Computed values

- (101) surface of α-cristobalite SiO2 with 4.9 F/nm², etch step (*O)SiF3 + *Si-F → *O-*Si + SiF4(g) (SiF4 leaving, with a neighbour's F; once the site has reacted with 2 HF), in-plane supercell area: 1.63 nm2: r2SCAN+rVV10 ΔZPE of the barrier -0.02 eV, ZPE(separated products) − ZPE(reactants) -0.04 eV
- interstitial oxygen in amorphous InGaZnO4, at a site where it rests at charge 0 as a peroxide ion, with O bonded to Ga at 2.00 Å, Zn at 2.28 Å, and O bonded to Ga at 1.93 Å, Zn at 2.14 Å, In at 2.43 Å: r2SCAN meta-GGA (remark: a learned potential made the glass; not checked against measurements, and a related check on crystals missed; a single hole may be bound too weakly; one site in one model; includes a lasting rearrangement of the glass; a lower form of another sort isn't counted) effective correlation energy U -1.00 eV